When the reaction GeH3SiH3(g) → GeH3* + SiH3* (dissociative adsorption) at the two atoms of one dimer (bare Si and bare Si) on otherwise saturated Cl/Si(001)-(2×1) surface (cell area 2.36 nm²) is calculated with transition-state theory on RPBE//r2SCAN+rVV10 (remark: r2SCAN+rVV10 missed its lab check on barriers; a lower path may exist), the log10 of the gas-surface reaction rate per available site (s⁻¹) at a reactant partial pressure of 1 Torr and 400 °C is -7.8, the log10 of the gas-surface reaction rate per available site (s⁻¹) at a reactant partial pressure of 1 Torr and 600 °C is -5.6, the log10 of the gas-surface reaction rate per available site (s⁻¹) at a reactant partial pressure of 1 Torr and 800 °C is -4.1 and the log10 of the gas-surface reaction rate per available site (s⁻¹) at a reactant partial pressure of 1 Torr and 1000 °C is -3.1. When the etch step (*N)2(*NH)SiF + COF2(g) → (*N)2SiF2 + *NH(COF) (COF2 breaking the Si-N back bond (to *NH)) on amorphous Si3N4 with 4.3 F and 4.3 NH per nm² (at the Si that starts bonded to F at 1.59, N at 1.69, N at 1.80 and N at 1.84 Å, whose 1.69 Å bond breaks, 1.16 nm² cell) is calculated with transition-state theory on HSE06-D3(BJ)//r2SCAN+rVV10 (remark: r2SCAN+rVV10 missed its lab check on barriers; its edge-sharing tetrahedra may be unusually reactive; one patch of a glass that a learned potential made; one site of one small amorphous model; the path runs on past a lower adduct; the surface is metastable, as it has a lower form), the log10 of the forward rate per vacant site (s⁻¹) from the gas at a reactant partial pressure of 1 Torr and 25 °C is -28.4, the log10 of the forward rate per vacant site (s⁻¹) from the gas at a reactant partial pressure of 1 Torr and 250 °C is -16.1, the log10 of the forward rate per vacant site (s⁻¹) from the gas at a reactant partial pressure of 1 Torr and 600 °C is -9.3, the log10 of the elementary-step rate constant in s⁻¹ from the adsorbed state at T = 25 °C is -23.1, the log10 of the elementary-step rate constant in s⁻¹ from the adsorbed state at T = 250 °C is -8.6 and the log10 of the elementary-step rate constant in s⁻¹ from the adsorbed state at T = 600 °C is -1.0. When the reaction O-Mn(EtCp)* + NH3 → O-Mn(NH2)* + EtCpH (co-reactant's ligand exchange; following O-H* + Mn(EtCp)2 → O-Mn(EtCp)* + EtCpH; the grafted Mn is bonded to one O and one OH of the surface) on hydroxylated α-cristobalite SiO2(101) with 4.9 single silanols per nm² (1.63 nm² supercell) is calculated with transition-state theory on HSE06-D3(BJ)//r2SCAN+rVV10 (remark: r2SCAN+rVV10 missed its lab check on barriers; a lower path may exist), the log10 of the rate in s⁻¹ per unoccupied site for gas-phase reactant at 1 Torr crossing the barrier at 200 °C is -2.5, the log10 of the rate in s⁻¹ per unoccupied site for gas-phase reactant at 1 Torr crossing the barrier at 300 °C is -1.7, the log10 of the rate in s⁻¹ per unoccupied site for gas-phase reactant at 1 Torr crossing the barrier at 400 °C is -1.2, the log10 k_ads→TS (k in s⁻¹) at 100 °C is -4.7, the log10 k_ads→TS (k in s⁻¹) at 200 °C is -1.1 and the log10 k_ads→TS (k in s⁻¹) at 300 °C is 1.2. We ran transition-state theory on rev-vdW-DF2//r2SCAN+rVV10 on the reaction Ge-H* + AlMe3 → Ge-Me* + AlHMe2 (ligand's swap with surface hydrogen) on Ge(100)-(2×1), with one H on each dimer atom (1.28 nm² cell) (remark: not checked against measurements) and found that its log10 of the rate in s⁻¹ per unoccupied site for gas-phase reactant at 1 Torr crossing the barrier at 100 °C is -7.3, its log10 of the rate in s⁻¹ per unoccupied site for gas-phase reactant at 1 Torr crossing the barrier at 200 °C is -6.0, its log10 of the rate in s⁻¹ per unoccupied site for gas-phase reactant at 1 Torr crossing the barrier at 300 °C is -5.0, its log10 of the rate in s⁻¹ per unoccupied site for gas-phase reactant at 1 Torr crossing the barrier at 400 °C is -4.4, its log10 k_ads→TS (k in s⁻¹) at 100 °C is -0.7 and its log10 k_ads→TS (k in s⁻¹) at 200 °C is 1.9. We ran transition-state theory on HSE06-D3(BJ)//r2SCAN+rVV10 with a ωB97M-V cluster correction on the etch step H(g) → H (on its neighbour Si), with the surface's Si-Si parted (the first reaction of H• near the Si-Si back bond of (*GeCl)(*Si)2SiCl) on Cl-terminated Si0.5Ge0.5(100)-(2×1) surface with one Cl per dimer atom (near the site: one Si atom starts bonded to Si at 2.36, Si at 2.36, Si at 2.39, Ge at 2.41 Å, 1.22 nm² cell) (remark: r2SCAN+rVV10 missed its lab check on barriers; another bond may react more easily; one random arrangement of the alloy; semilocal DFT tends to lower or remove radicals' barriers; the saddle may be that of another motion) and found that its base-10 logarithm of the forward rate per unoccupied site in s⁻¹, from the gas at 1 Torr, 25 °C is 4.0, its base-10 logarithm of the forward rate per unoccupied site in s⁻¹, from the gas at 1 Torr, 250 °C is 4.6 and its base-10 logarithm of the forward rate per unoccupied site in s⁻¹, from the gas at 1 Torr, 600 °C is 4.9.